DFT results

Within ωB97M-V/SMD//B3LYP-D4, the aqueous cleavage of the Si-O bond of Si(OH)-O at a bridgehead of the cage Si(OSiH2O)3SiH (a cluster model of SiO2) by OH⁻ (explicit solvation by 3 further H2O, 1 mol dm⁻³ etchant, by an associative mechanism) (remark: this method missed its lab check) is found to have a contribution of the gas-phase electronic energy to Δ‡G at T = 25 °C of 57.6 kJ/mol, a continuum solvation contribution to ΔG‡ at 25 °C of 10.3 kJ/mol, a ZPE contribution to ΔG‡ at 25 °C of -8.8 kJ/mol, a thermal contribution to the activation enthalpy (excluding zero-point energy) at 25 °C of -4.2 kJ/mol and an entropic component of the activation free energy (−TΔS, 25 °C) of 8.4 kJ/mol. the dissociation of cyclo[C(CH$_{3}$)(SiH$_{2}$)CHCHCHCH]* into cyclo[C(CH$_{3}$)(SiH)CHCHCHCH]* and H* on the Si-terminated PtSi(011) surface (axes b < a < c) was studied in r2SCAN+rVV10//rev-vdW-DF2 (remark: the same calculation in rev-vdW-DF2 missed its lab check; the saddle has no imaginary mode on a rigid slab), where its barrier height from the adsorbed reactant to the transition state equals 0.68 eV.